{"formula": "amorphous In-Ga-Zn-O (In:Ga:Zn = 1:4:1)", "case": "O atom (bonded to 2 In and 1 Ga; 3.37 Å from the defect) at interstitial H (charge -1; as a hydroxyl; nearest metals Ga at 2.4 Å, Ga at 2.5 Å, In at 2.5 Å, Ga at 3.3 Å and Ga at 3.5 Å)", "xc": "HSE06 on r²SCAN geometries", "remark": "such values missed their lab check; a learned potential made the glass; the structure isn't a minimum in HSE06; metals trap two of the electrons, and in HSE06 such forms are almost never as stable as charge +1; includes a lasting rearrangement of the glass", "¹⁷O QCC (C_Q) [MHz]": 6.25}